Calculated properties

Within HSE, Cd on C's site in C in Fd-3m (charge 0, spin 1, about C3v symmetry, nucleus: C with 3 C at 1.48 to 1.50 Å and 1 Cd at 1.92 Å, with the most spin, mean of 3 alike) is found to have a principal ¹³C hyperfine coupling constant of smallest magnitude of 3.14 MHz, an intermediate-magnitude principal value of the ¹³C hyperfine tensor of 4.42 MHz, an A(¹³C) principal value (largest in magnitude) of 76.7 MHz and a core-polarization contribution to the ¹³C isotropic hyperfine coupling constant of -29.7 MHz.

An interstitial Ir atom (Ir$_{i}$) in 4H-silicon carbide in P6$_{3}$mc (4H polytype, charge 0, spin 1/2, about C1 symmetry, nucleus: C with 4 Si at 1.88 to 1.90 Å, 3.01 Å from the atom with the most spin) was studied in HSE, where its principal ¹³C hyperfine coupling constant of smallest magnitude equals 19.9 MHz, its intermediate-magnitude principal value of the ¹³C hyperfine tensor equals 20.0 MHz, its A(¹³C) principal value (largest in magnitude) equals 27.8 MHz and its core-polarization contribution to the ¹³C isotropic hyperfine coupling constant equals -2.21 MHz.

Within HSE, C on O's site next to Sc on Hf's site in HfZrO4 in Pc (polar orthorhombic phase, Hf and Zr in alternate (001) planes, charge +2, spin 1/2, on the O site with 1 Hf and 2 Zr at a mean 2.11 Å, about C1 symmetry, nucleus: C with 2 O at 1.36 to 1.41 Å, 1 Zr at 2.22 Å, 1 Sc at 2.26 Å and 1 Hf at 2.66 Å, part of the defect and with the most spin) is found to have a principal ¹³C hyperfine coupling constant of smallest magnitude of 4.05 MHz, an intermediate-magnitude principal value of the ¹³C hyperfine tensor of 7.77 MHz, an A(¹³C) principal value (largest in magnitude) of 188 MHz and a core-polarization contribution to the ¹³C isotropic hyperfine coupling constant of -67.4 MHz.

A Ge–C defect pair (Ge$_{Al}$–C$_{N}$) in wurtzite aluminum nitride in P6$_{3}$mc (charge +1, spin 1/2, about Cs symmetry, nucleus: C with 1 Ge at 1.89 Å and 3 Al at 1.97 to 2.10 Å, part of the defect and with the most spin) was studied in HSE, where its principal ¹³C hyperfine coupling constant of smallest magnitude equals -27.4 MHz, its intermediate-magnitude principal value of the ¹³C hyperfine tensor equals -27.7 MHz, its A(¹³C) principal value (largest in magnitude) equals 139 MHz and its core-polarization contribution to the ¹³C isotropic hyperfine coupling constant equals -62.6 MHz.